crystal	space group	theory	result
Co(BrO₄)₂·6H₂O	P3̄m1	r2SCAN+rVV10	on-site magnetic moment m_Co 2.62 μB
uranium chromium boride (UCrB₄)	Pbam	r2SCAN meta-GGA	DOS at the Fermi level 0.42 per eV per atom
HfPd2Al5	I4/mmm	r2SCAN meta-GGA	CIELAB lightness L* 80; CIELAB a* 0.00; CIELAB b* 1; CIELAB chroma C* 1
calcium rhodium iridium silicide (Ca₂Rh₃IrSi₄)	P4̄m2	r2SCAN meta-GGA	mean Bader atomic volume of calcium 12.6 Å³; mean Bader atomic volume of rhodium 21.5 Å³; mean Bader atomic volume of iridium 23.5 Å³; mean Bader atomic volume of silicon 13.3 Å³
intermetallic Ca₅Pd₂Au₂	Cmce	r2SCAN meta-GGA	abs. cross section per particle volume (small sphere in water, 400–700 nm) 34 μm²/μm³; abs. cross section per particle volume (small sphere in water, 700–1350 nm) 6.6 μm²/μm³
Sr₂OI₂	Ibam	r2SCAN+rVV10	electron effective mass 0.50 m₀
intermetallic Ti₄Nb₄Mo₃	C2/m	r2SCAN meta-GGA	abs. cross section per particle volume (small sphere in water, 400–700 nm) 12 μm²/μm³; abs. cross section per particle volume (small sphere in water, 700–1350 nm) 3.8 μm²/μm³
intermetallic PtCuAl₃	P2₁/m	r2SCAN meta-GGA	EFG Vzz (Cu) -1.14 ×10²¹ V/m²; EFG asymmetry parameter η at the Cu site 0.42; abs(CQ) for Cu 6.05 MHz; highest nuclear quadrupole resonance frequency of copper 3.12 MHz
Mg8Ru	I4/mmm	r2SCAN meta-GGA	mean Bader atomic volume of magnesium 12.8 Å³; mean Bader atomic volume of ruthenium 65.5 Å³
Sc4Cu2ZnGa	R-3m	r2SCAN meta-GGA	bare conduction-electron plasma energy Ep 4.19 eV; ħω of the lowest plasmon 13.48 eV; fraction of incident sunlight absorbed by an opaque specimen 49 %; VLT (10 nm film) 34 %; spectral extent of optical hyperbolicity 0.00 eV; mean ε2 over 800–2500 nm (interband only, no Drude term) 11
intermetallic InGa₁₄Al	Amm2	r2SCAN meta-GGA	ΔHf 0.14 eV per atom
intermetallic MgAg₆Zn₅	Immm	r2SCAN meta-GGA	mean ε2 over 800–2500 nm (interband only, no Drude term) 9.0
potassium cerium magnesium selenide (K₂CeMgSe₄)	P2/m	r2SCAN+rVV10	ΔHf -1.65 eV per atom
Ba₆IrP₂Br₃	C2/m	r2SCAN+rVV10	avg. Bader charge (Ba) 1.32 e; avg. Bader charge (Ir) -1.66 e; avg. Bader charge (P) -1.85 e; avg. Bader charge (Br) -0.85 e
Ca2Ga3Si	Cm	r2SCAN meta-GGA	reflectance (λ = 450 nm) 60 %; reflectance (λ = 550 nm) 48 %; reflectance (λ = 633 nm) 49 %; reflectance (λ = 650 nm) 50 %
YSc₂SiC	P4/mmm	r2SCAN meta-GGA	reflectance (λ = 450 nm) 41 %; reflectance (λ = 550 nm) 43 %; reflectance (λ = 633 nm) 45 %; reflectance (λ = 650 nm) 44 %